Q: What does PBEsol give for the (110) facet of AlZn2La3 [P4/mmm] (10.4 Å film)?
A: The DOS within ~0.2 eV of E_F is 0.892 states/eV per atom.

Task: estimate the r2SCAN result for Sb substituting for Pt (next to 2 Cu and 10 Pt) in Pt7Cu [Fm-3m] (1 in 28).
Answer: DOS within ~0.4 eV of E_F 0.998 states/eV per atom

Q: What does PBEsol give for MnLu2Se4 [I4_1/amd]?
A: The unit-cell edge length a is 7.964 Å and the lattice parameter c is 11.24 Å.

Q: What does HSE06 give for the (100) facet of InSrN [P4/nmm] (3.8 Å film) (remark: doubtful: this k-mesh is coarse for a metal)?
A: The VBM depth below vacuum is 2.9 eV.

Q: What does LDA+U give for SrSiV2O8 [P-3]?
A: The G_Hill is 41.80 GPa, the Young's modulus (Voigt–Reuss–Hill average) is 96.06 GPa, the elastic stiffness constant C11 is 81.73 GPa, the elastic stiffness constant C12 is -0.80 GPa and the elastic stiffness constant C13 is 41.09 GPa.

Task: estimate the PBEsol result for the (100) facet of MnCoCaGe2 [I-4m2] (3.9 Å film).
Answer: specific surface energy 1.4 J m⁻²

Task: estimate the MS0 result for CoPtO2 [R-3m].
Answer: DOS within ~0.4 eV of E_F 0.153 states/eV per atom

Q: What does HSE06 give for phosphorus replacing carbon (site 6 of 6) in GeSi3C3Sn [P1] (1 in 12)?
A: The ΔE_sub is 0.1 eV.

Task: estimate the LDA result for a slab cut parallel to the (110) plane of AlNiSc2 (about 9 Å thick).
Answer: DOS within ~0.2 eV of E_F 0.827 states/eV per atom

Q: What does r2SCAN give for the (100) facet of WV2TiN2 [Imm2] (7.9 Å film)?
A: The mean nearest-neighbour distance is 1.953 Å, the film thickness t from the outermost nuclear positions is 6.655 Å and the shortest nearest-neighbor distance is 1.869 Å.

Q: What does PBEsol give for perovskite VGdO3 (remark: not the ground state)?
A: The ΔH_f is -3.0 eV atom⁻¹.

Task: estimate the r2SCAN result for aluminum replacing lead (site 1 of 5) in Sn2Pb5S5Se2 [Cm] (1 in 15).
Answer: unit-cell edge length a 7.336 Å, b-axis lattice constant 4.229 Å, lattice parameter c 24.05 Å, average nearest-neighbor distance at the 6-coordinate dopant site 2.583 Å and per-atom volume change ΔV/V_0 -1.171 %

Q: What does WC give for GaAlMg2Ba2 [Imma] (remark: doubtful: it includes the strain energy of another functional's geometry)?
A: The ΔH_f is -0.3 eV atom⁻¹.

Q: What does LDA give for ZnAg2Sc [Cmcm] (remark: doubtful: it includes the strain energy of another functional's geometry)?
A: The ΔH_f is -0.2 eV atom⁻¹.

Task: estimate the PBEsol result for manganese replacing iron in Al3FeBa [Pm-3m] (1 in 7).
Answer: DOS within ~0.4 eV of E_F 0.378 states/eV per atom

Task: estimate the LDA result for a nanosheet of Zr2Hf3S2Se8 [Cm] (1 layer) (remark: doubtful: it includes the strain energy of another functional's geometry).
Answer: ΔH_f -1.4 eV atom⁻¹

Task: estimate the HSE12 result for neutral interstitial silver in Ag6Sr2Ba [P6/mmm] (27-atom cell).
Answer: DOS within ~0.4 eV of E_F 0.330 states/eV per atom

Q: What does r²SCAN0 give for hexagonal TiZnO3?
A: The calculated width of the largest electronic gap close to E_F is 5.965 eV and the calculated electronic gap between occupied and empty levels is 5.965 eV.
In the lab, it shows a band gap of 3.06 eV.

Task: estimate the HSE06 result for lithium replacing vanadium in tetragonal zircon VBiO4 (12.5% Li).
Answer: calculated width of the largest electronic gap close to E_F 1.173 eV, calculated electronic gap between occupied and empty levels 0.977 eV, total spin magnetic moment of the cell 2 Bohr magnetons and maximum local spin moment 0.384 Bohr magnetons

Q: What does HSE06 give for bismuth replacing scandium in NaCl-type ScS (1 in 27) (remark: doubtful: the cell isn't fully relaxed)?
A: The DOS within ~0.4 eV of E_F is 0.279 states/eV per atom.

Task: estimate the PBEsol result for Sn substituting for Nb in A15 Nb3Ge [Pm-3n] (1 in 24).
Answer: DOS within ~0.4 eV of E_F 0.854 states/eV per atom

Task: estimate the PET-OMat-S (machine-learned potential) result for Ni2Ti13 [P-1] (remark: without LO-TO splitting).
Answer: highest Γ-point phonon frequency 276 cm-1

Task: estimate the HISS result for a nanosheet of InSbSe3 [Cmc2_1] (2 layers).
Answer: average electron effective mass 0.29 m₀

Task: estimate the EAM (force field) result for AlAgCu4Co2 [Pmm2].
Answer: cell volume per atom 13 A^3/atom